First-principles data

CoGa$_{2}$O$_{4}$ (cobalt gallate) [Imma, No. 74], (121) slab / r²SCAN / surface energy σ: 1.5 J/m²
Br$_{6}$Ni$_{2}$Sn [P$\bar{3}$1c, No. 163] / r2SCAN+rVV10 / G-modulus: 6 GPa / Young's modulus E: 16 GPa
LiIn2GaSb2Te2 [P-4m2], (001) surface / r2SCAN+rVV10 (remark: may be polar) / surface energy σ: 0.7 J/m²
AlLi$_{4}$N$_{6}$SiSr$_{2}$Y [Cm, No. 8] / DD-RSH-CAM with spin-orbit coupling / calculated DD-RSH-CAM minimum direct gap minus fundamental gap: 0.00 eV
LiAl5Sb5I [R3m] / r2SCAN+rVV10 / incompressibility: 46 GPa
Al12C3N8 [R3m] / r²SCAN / calculated band gap: 0.4 eV
Ba7Sr9(O2)16 [P1] / r²SCAN / formation energy per atom: -2.1 eV atom⁻¹
Co$_{2}$ScSi [Cmcm, No. 63] / r²SCAN / maximum atomic magnetic moment μ$_{max}$: 1.22 μ_B / saturation magnetization: 0.00 T / spin polarization ratio at the Fermi energy (absolute value): 0.00 % / ferromagnetic stabilization energy relative to the lowest competing magnetic order: -58 meV per magnetic atom
ordered Ba$_{0.75}$Sr$_{2.25}$BiI$_{1.5}$Br$_{1.5}$ [P4/mmm, No. 123], (001) slab / r²SCAN / surface energy σ: 0.2 J/m²
Au$_{3}$Be$_{4}$Pd$_{2}$Rh [Amm2, No. 38], (001) slab / r²SCAN (remark: on the RhAu side of (001), next to Rh) / energy barrier for H$_{2}$ dissociation from the molecularly adsorbed state (r²SCAN): 0.10 eV / r2SCAN transition-state energy for H$_{2}$ dissociation: -0.62 eV
AgInTe$_{3}$Zn [Cm, No. 8] / PET-MAD corrected by r2SCAN+rVV10, by classical dynamics (remark: an upper limit) / base-10 logarithm of the tracer self-diffusion coefficient of silver at 600 K with no defects introduced (value or upper bound): -8.26 log₁₀ of cm²/s / log σ$_{ion}$ (or upper bound) for Ag in the ideal lattice from DFT-corrected MLIP MD at T = 600 K: -4.08 S/cm
InNi$_{2}$Sc$_{2}$ [Immm, No. 71], (112) slab / RPBE / ΔE_N (RPBE): -0.81 eV
AgKSe [P6$_{3}$/mmc, No. 194] / HSE06 / calculated band gap: 1.1 eV
Ir$_{7}$Ta [P$\bar{6}$m2, No. 187], (30$\bar{3}$1) slab / r²SCAN / surface energy σ: 2.9 J/m²
ordered W$_{0.5}$Mo$_{0.5}$O$_{3}$ [R3m, No. 160], (02$\bar{2}$1) slab / r²SCAN / surface energy σ: 0.7 J/m²
HfZr2Ge [P42/n], (211) surface / PBEsol / surface energy σ: 2.0 J/m²
ordered Rb$_{1.5}$K$_{0.5}$TeO$_{3}$ [P$\bar{3}$, No. 147], (0001) slab, against: Si / r2SCAN+rVV10 (remark: about 0.4 eV more on a face of like energy) / ionisation potential from a semi-local functional: 4.22 eV / depth of the conduction band minimum below the vacuum level in semilocal DFT: 0.33 eV
ordered In$_{0.75}$Ga$_{0.25}$Sb [P$\bar{4}$3m, No. 215], (100) slab / r2SCAN+rVV10 / surface energy σ: 0.7 J/m²
Mg5Pt6In [P4/mmm], (001) surface / r²SCAN (remark: on (001), next to In) / r2SCAN H$_{2}$S(g) dissociative chemisorption barrier: 0.21 eV / energy barrier for H$_{2}$S dissociation from the molecularly adsorbed state (r²SCAN): 0.34 eV / r2SCAN transition-state energy for H$_{2}$S dissociation: 0.21 eV / r2SCAN final-state (FS) energy of H$_{2}$S split into neighbouring adsorbates: -0.47 eV
AsGe$_{16}$Mg$_{2}$N$_{31}$Zn$_{14}$ [P1, No. 1], no spin / r²SCAN / formation energy per atom: -0.3 eV atom⁻¹
Cl$_{2}$CsPrTe [Pnma, No. 62] / HSE06 (remark: 4f levels left out) / calculated band gap: 2.6 eV
AsCs$_{3}$GeLi$_{2}$P$_{2}$ [C2/m, No. 12], (001) slab / band alignment in G0W0 (on r2SCAN's bands) / ionization energy (G0W0): 2.25 eV / electron affinity χ of the lowest-energy surface from G_0W_0: 0.14 eV
orthorhombic CaO$_{3}$V [Pnma, No. 62] / r2SCAN+U / maximum atomic magnetic moment μ$_{max}$: 0.76 μ_B / saturation magnetization: 0.00 T / ferromagnetic stabilization energy relative to the lowest competing magnetic order: -27 meV per magnetic atom
Pb$_{2}$Pt$_{3}$Te$_{2}$ [R$\bar{3}$m, No. 166] / r²SCAN / volume per atom: 24 Å^3/atom
Cs4Li4Cu2Ga2Se5S3 [C2] / HSEsol / calculated band gap: 2.8 eV
Ir$_{3}$O$_{14}$Pb$_{4}$Ti [R$\bar{3}$m, No. 166], neutral v$_{O}$ defect / r2SCAN with the RPA's correction / RPA-corrected oxygen vacancy formation energy: -0.02 eV
BeBi$_{7}$CuPd$_{15}$ [P1, No. 1] / r²SCAN / incompressibility: 111 GPa
Mg$_{26}$O$_{27}$Ti [Fm$\bar{3}$m, No. 225] / r²SCAN / volume per atom: 9 Å^3/atom
Co$_{4}$Zr$_{5}$ [I$\bar{4}$3m, No. 217] / r²SCAN / magnetic moment per atom: 0.5 μB/atom
OSc$_{2}$SiSnY$_{2}$ [P4/nmm, No. 129] / r²SCAN / G-modulus: 52 GPa / Young's modulus E: 131 GPa
Ge$_{15}$O$_{48}$Ti$_{8}$W [P1, No. 1] / HSE06 / volume per atom: 13 Å^3/atom
RhRuScTe$_{2}$Zr [P2$_{1}$/m, No. 11] / r²SCAN / incompressibility: 132 GPa